[r2SCAN+rVV10] GaF3(01-12) carrying one additional GaF3 formula unit, reaction Ga(acac)2* + F* → GaF(acac)2(g) at the added Ga atom (originally bonded to 6 F), 2.01 nm^2 surface supercell (remark: not checked against measurements; a state may be metastable): desorption energy (E_des) of the etch product = 3.53 eV
[transition-state theory on r2SCAN+rVV10] bare W(110), reaction Hf(MeCp)2Me(OMe) → Hf(MeCp)2(OMe)* + Me* (Hf(MeCp)2Me(OMe) = methoxo(methyl)bis(methylcyclopentadienyl)hafnium) at a full inhibitor layer of pyridine (bound by pyridine → C5H4N* + ½ H2; 4.7 per nm²), less one molecule per cell,, 1.48 nm² cell, gas at 10 Pa (remark: not checked against measurements; a product has no bond to the surface, and might desorb; the product can fall back, so it assumes a further step that takes 1 s; with estimated vibrations): log10 of the site-normalised net rate (s⁻¹) at 150 °C, parallel reactions not considered = -14.8, log10 of the site-normalised net rate (s⁻¹) at 250 °C, parallel reactions not considered = -14.0, log10 of the site-normalised net rate (s⁻¹) at 350 °C, parallel reactions not considered = -14.5
[PBE0-D3(BJ)//ωB97X-D3(BJ)] gas-phase electron-impact dissociative ionization MoCl(CO)3 + e⁻ → CO⁺ + MoCl(CO)2 + 2e⁻ (remark: not checked against measurements; a ground state's spin is unsure): thermodynamic threshold energy at 0 K = 15.97 eV
[optB88-vdW//rev-vdW-DF2] the reaction Rh(C2H4)2(Cp)* → Rh(C2H4)(Cp)* + C2H4* on Rh(111) precovered with 1.3 (Cp) per nm², 1.57 nm² cell (remark: the same calculation in rev-vdW-DF2 missed its lab check on clean surfaces' barriers; any barrier to entering the layer is left out): TS energy vs. gas-phase reactant = -0.16 eV